First-principles data

| formula | case | theory | remark | result |
|---|---|---|---|---|
| amorphous In-Ga-Zn oxide (In:Ga:Zn = 2:3:1) | O atom (neighbours Ga at 1.86 Å (which has 3 O), Ga at 1.87 Å (4 O), In at 2.18 Å (5 O); 2.92 Å from the defect) at an O vacancy with one H 2.3 Å away (charge 0; as H on metal; the missing O was bonded to 2 Ga and 1 Zn; the metals nearest to the vacant site are Ga at 1.6 Å, Zn at 2.6 Å, Ga at 2.9 Å, Zn at 3.4 Å and Ga at 3.4 Å) | r2SCAN meta-GGA | a learned potential made the glass; this form is never the stable one in HSE06 | net s spin on the atom (in its PAW sphere) 0.009 electrons; net p spin on the atom (in its PAW sphere) 0.053 electrons |
| Ga₂O₃ in the amorphous phase | Ga atom (neighbours O at 1.81, 1.84, 1.84 and 1.88 Å; nearest metal Ga at 3.10 Å; 4.6 Å from the defect) at an O vacancy holding one H (charge 0; as H on metal; the missing O was bonded to 3 Ga; nearest metals Ga at 1.7 Å, Ga at 2.5 Å, Ga at 2.7 Å, Ga at 3.2 Å and Ga at 3.7 Å) | r2SCAN meta-GGA | a learned potential made the glass; this form is never the stable one in HSE06 | net s spin on the atom (in its PAW sphere) 0.003 electrons; net p spin on the atom (in its PAW sphere) 0.003 electrons; net d spin on the atom (in its PAW sphere) 0.001 electrons |
| amorphous gallium-zinc oxide (2:1 Ga:Zn) | Ga atom (neighbours O at 1.82, 1.86, 1.90 and 1.94 Å; nearest metal Ga at 3.13 Å; 3.87 Å from the defect) at an O vacancy holding one H (charge 0; as H on metal; the missing O was bonded to 2 Ga and 2 Zn; nearest metals Ga at 1.8 Å, Ga at 2.0 Å, Zn at 2.1 Å, Zn at 2.7 Å and Zn at 2.8 Å) | HSE06 on r²SCAN geometries | a learned potential made the glass; this form is never the stable one in HSE06 | net s spin on the atom (in its PAW sphere) 0.010 electrons; net p spin on the atom (in its PAW sphere) 0.006 electrons; net d spin on the atom (in its PAW sphere) 0.000 electrons |
| InGaZnO₄ in the amorphous phase | Zn atom (neighbours O at 1.94, 1.98, 2.14 and 2.19 Å; nearest metal Ga at 2.70 Å; 6.2 Å from the defect) at an O vacancy holding one H (charge 0; as H on metal; the missing O was bonded to 1 In, 2 Ga and 1 Zn; nearest metals Ga at 1.8 Å, Zn at 2.1 Å, In at 2.3 Å, Ga at 2.4 Å and In at 3.3 Å) | LAK on r²SCAN geometries | a learned potential made the glass; it may ionize in a larger cell; this form is never the stable one in HSE06 | net s spin on the atom (in its PAW sphere) 0.032 electrons; net p spin on the atom (in its PAW sphere) 0.031 electrons; net d spin on the atom (in its PAW sphere) 0.011 electrons |
| amorphous In-Zn oxide (In:Zn = 1:5) | O atom (neighbours Zn at 1.87 Å (which has 3 O), Zn at 1.95 Å (3 O), Zn at 1.98 Å (4 O); 3.16 Å from the defect) at an O vacancy with one H 2.0 Å away (charge 0; as H on metal; the missing O was bonded to 4 Zn; the metals nearest to the vacant site are Zn at 1.9 Å, Zn at 1.9 Å, Zn at 2.3 Å, Zn at 2.4 Å and Zn at 3.4 Å) | r2SCAN meta-GGA | a learned potential made the glass; it may ionize in a larger cell; this form is never the stable one in HSE06 | net s spin on the atom (in its PAW sphere) 0.008 electrons; net p spin on the atom (in its PAW sphere) 0.058 electrons |
| amorphous gallium-zinc oxide (5:1 Ga:Zn) | Ga atom (neighbours O at 1.80, 1.83, 1.86 and 1.87 Å; nearest metal Ga at 3.04 Å; 3.36 Å from the defect) at an O vacancy holding one H (charge 0; as H on metal; the missing O was bonded to 2 Ga and 1 Zn; nearest metals Ga at 1.6 Å, Zn at 2.1 Å, Ga at 2.8 Å, Ga at 3.1 Å and Ga at 3.2 Å) | HSE06 on r²SCAN geometries | a learned potential made the glass; this form is never the stable one in HSE06 | net s spin on the atom (in its PAW sphere) 0.005 electrons; net p spin on the atom (in its PAW sphere) 0.005 electrons; net d spin on the atom (in its PAW sphere) 0.001 electrons |
| amorphous mixed oxide of indium, gallium and zinc in the atomic proportions 1:1:4 | In atom (neighbours O at 2.17, 2.19, 2.22, 2.22, 2.35 and 2.54 Å; H at 2.13 Å; nearest metal Zn at 3.09 Å; 2.12 Å from the defect) at an O vacancy with one H 2.3 Å away (charge 0; as H on metal; the missing O was bonded to 1 In and 3 Zn; the metals nearest to the vacant site are Zn at 1.7 Å, Zn at 1.8 Å, Zn at 1.8 Å, In at 2.3 Å and Ga at 3.6 Å) | LAK on r²SCAN geometries | a learned potential made the glass; it may ionize in a larger cell; this form is never the stable one in HSE06 | net s spin on the atom (in its PAW sphere) 0.004 electrons; net p spin on the atom (in its PAW sphere) 0.007 electrons; net d spin on the atom (in its PAW sphere) 0.003 electrons |
| amorphous In-Ga-Zn oxide (In:Ga:Zn = 3:2:1) | H atom (neighbours Zn at 1.74 Å (which has 4 O), In at 1.94 Å (4 O); nearest O at 2.72 and 2.81 Å) at an O vacancy holding one H (charge 0; as H on metal; the missing O was bonded to 2 In, 1 Ga and 1 Zn; nearest metals Zn at 1.9 Å, Ga at 2.0 Å, In at 2.5 Å, In at 3.0 Å and In at 3.6 Å) | r2SCAN meta-GGA | a learned potential made the glass; it may ionize in a larger cell; this form is never the stable one in HSE06 | net s spin on the atom (in its PAW sphere) 0.023 electrons |
| amorphous In-Ga-Zn oxide (In:Ga:Zn = 4:2:3) | Zn atom (neighbours O at 1.94, 1.95, 1.98 and 2.35 Å; nearest metal Ga at 2.87 Å; 1.92 Å from the defect) at an O vacancy with one H 3.1 Å away (charge 0; as H on metal; the missing O was bonded to 1 In, 1 Ga and 2 Zn; the metals nearest to the vacant site are Zn at 1.9 Å, In at 2.2 Å, In at 2.4 Å, Ga at 2.7 Å and Ga at 3.4 Å) | HSE06 on r²SCAN geometries | a learned potential made the glass; it may ionize in a larger cell; this form is never the stable one in HSE06 | net s spin on the atom (in its PAW sphere) 0.018 electrons; net p spin on the atom (in its PAW sphere) 0.014 electrons; net d spin on the atom (in its PAW sphere) 0.005 electrons |
| amorphous mixed oxide of indium, gallium and zinc in the atomic proportions 3:1:1 | H atom (neighbours In at 1.72 Å (which has 4 O), In at 2.18 Å (4 O); nearest O at 2.11 and 2.61 Å) at an O vacancy with one H 2.4 Å away (charge 0; as H on metal; the missing O was bonded to 3 In and 1 Ga; the metals nearest to the vacant site are Ga at 1.6 Å, In at 2.3 Å, In at 2.5 Å, In at 3.6 Å and Ga at 3.8 Å) | r2SCAN meta-GGA | a learned potential made the glass; it may ionize in a larger cell; this form is never the stable one in HSE06 | net s spin on the atom (in its PAW sphere) 0.023 electrons |
| amorphous Ga-Zn oxide (Ga:Zn = 1:1) | Zn atom (neighbours O at 1.94, 1.98, 2.13 and 2.14 Å; nearest metal Zn at 2.65 Å; 5.09 Å from the defect) at an O vacancy holding one H (charge 0; as H on metal; the missing O was bonded to 2 Ga and 1 Zn; nearest metals Ga at 1.9 Å, Ga at 2.0 Å, Zn at 3.4 Å, Ga at 3.7 Å and Ga at 3.7 Å) | LAK on r²SCAN geometries | a learned potential made the glass; this form is never the stable one in HSE06 | net s spin on the atom (in its PAW sphere) 0.023 electrons; net p spin on the atom (in its PAW sphere) 0.026 electrons; net d spin on the atom (in its PAW sphere) 0.016 electrons |
| amorphous indium-zinc oxide (2:1 In:Zn) | In atom (neighbours O at 2.11, 2.14 and 2.19 Å; H at 1.91 Å; nearest metal Zn at 3.06 Å; 1.91 Å from the defect) with the most spin in its sphere at an O vacancy with one H 3.6 Å away (charge 0; as H on metal; the missing O was bonded to 3 In; the metals nearest to the vacant site are In at 2.0 Å, In at 2.0 Å, In at 2.7 Å, In at 3.4 Å and In at 3.5 Å) | r2SCAN meta-GGA | a learned potential made the glass; it may ionize in a larger cell; this form is never the stable one in HSE06 | net s spin on the atom (in its PAW sphere) 0.080 electrons; net p spin on the atom (in its PAW sphere) 0.087 electrons; net d spin on the atom (in its PAW sphere) 0.002 electrons |